First-principles data

Crystal	Space group	Case	Functional	Remark	Substitutional energy [eV]
Ca4Al6O13	I-43m	C substituting for Al, 1 in 12	MS-B86bl	doubtful: it includes the strain energy of another functional's geometry	7.78
TiMo3S4Se4	#156	substitutional Br impurity at the S site (site 1 of 4), 1 in 16	HSE06+D3(BJ)	-	1.62
CaZnF5	C2/c	Al substituting for Zn, 1 in 4	MACE-MPA-0 (machine-learned potential)	-	-7.78
copper gallium telluride CuGa5Te8	#5	substitutional Sb impurity at the Te site (site 1 of 4), 1 in 24	r2SCAN meta-GGA	doubtful	0.83
lanthanum rhodium selenide LaRh6Se8	#148	substitutional N impurity at the Se site (3-fold site), 1 in 16	r2SCAN-L	doubtful: it includes the strain energy of another functional's geometry	1.45
Zr-Ti-Ir-In compound Zr2TiIr2In3	#38	substitutional Nb impurity at the Zr site, 1 in 6	DFT (PBEsol)	-	1.10
CrB-type NbB	Cmcm	Ir substituting for Nb, 1 in 14	optB86b-vdW	doubtful: it includes the strain energy of another functional's geometry	1.90
Ag-Zn-Al compound Ag2Zn3Al2	#12	substitutional Cd impurity at the Al site, 1 in 8	PET-OMAD-S (machine-learned potential)	-	0.08
ZrTaIr2	P4/mmm	Au substituting for Ir, 1 in 16	AM05	doubtful: it includes the strain energy of another functional's geometry	0.96
hafnium niobium phosphide HfNb2P	#63	substitutional Zr impurity at the Hf site, 1 in 6	HSE06 hybrid DFT	-	-0.12
Mg5Al9	R-3m	Si substituting for Al (site 1 of 3), 1 in 36	r2SCAN+SOC	doubtful: it includes the strain energy of another functional's geometry	0.36
tetragonal scheelite BiVO4	-	substitutional P impurity at the Bi site, 1 in 4	HSE06 hybrid DFT	-	0.18
wolframite-type ScNbO4	P2/c	As substituting for Sc, 1 in 4	r2SCAN meta-GGA	-	7.85
Zr-Co-Zn compound Zr2CoZn	#123	substitutional In impurity at the Zn site, 1 in 8	PET-OMat-S (machine-learned potential)	-	0.27
Sr-Pt-In compound SrPt2In2	#2	substitutional Pb impurity at the In site (4-fold site), 1 in 12	optB88-vdW	doubtful: it includes the strain energy of another functional's geometry	0.63
thortveitite-type Ca2As2O7	-	substitutional Ge impurity at the As site, 1 in 6	HSE06 hybrid DFT	doubtful: two programs disagree under PBEsol	1.40
La-Ni-In compound LaNi2In	#51	substitutional Hg impurity at the In site, 1 in 8	DFT (PBEsol)	-	0.07
Cd4SSe3	#156	substitutional Ag impurity at the Cd site (site 3 of 8), 1 in 24	r2SCAN+rVV10	-	2.04
strontium silver bismuth antimonide Sr2Ag4BiSb3	#115	substitutional Pb impurity at the Sb site (4-fold site), 1 in 12	PET-MAD-S 1.6 (machine-learned potential)	-	0.15
La-Ir-Al compound LaIrAl3	#107	substitutional Zr impurity at the La site, 1 in 5	PET-OMat-S (machine-learned potential)	-	1.09
tantalum niobium vanadium nitride TaNb2VN4	#187	substitutional W impurity at the vanadium site, 1 in 4	DFT (PBEsol)	-	1.15
yttrium chromium silver carbide Y2CrAgC	#123	substitutional Zr impurity at the Y site, 1 in 12	DFT (PBEsol)	-	0.17
D03 Fe3Ga	#225	substitutional Cu impurity at the Fe site (next to 8 Fe), 1 in 24	DFT (PBEsol)	-	0.49
Zr6AlTe2	P31m	Br substituting for Te, 1 in 6	r2SCAN-L	doubtful: it includes the strain energy of another functional's geometry	1.68
La-Rh-Au compound La5Rh2Au	#69	substitutional Ag impurity at the Rh site, 1 in 8	DFT (PBEsol)	-	1.22
Fe5B2Si	#140	substitutional Be impurity at the Si site, 1 in 4	HSE06 hybrid DFT	doubtful: it includes the strain energy of another functional's geometry	-0.01
Sc4Ir7Ge6	Im-3m	La substituting for Sc, 1 in 8	DFT (PBEsol)	-	0.83
calcium iridium oxide Ca5Ir3O12	#189	substitutional Ga impurity at the Ca site (6-fold site), 1 in 10	SevenNet-l3i5 (machine-learned potential)	-	3.56
scandium carbide Sc3C2	#164	substitutional S impurity at the C site, 1 in 14	r2SCAN meta-GGA	-	-3.16
platinum palladium arsenide PtPd5As	#123	substitutional Si impurity at the As site, 1 in 4	r2SCAN+SOC	doubtful: it includes the strain energy of another functional's geometry	-0.93
Cu3SbSe4	Pmn21	Bi substituting for Se (site 1 of 3), 1 in 16	r2SCAN+SOC	doubtful: it includes the strain energy of another functional's geometry	1.09
Ta-Ag-Cu-Al compound Ta2AgCuAl2	#6	substitutional W impurity at the Ta site (next to 2 Ag, 7 Al, 3 Cu and 4 Ta), 1 in 12	DFT (PBEsol)	-	0.58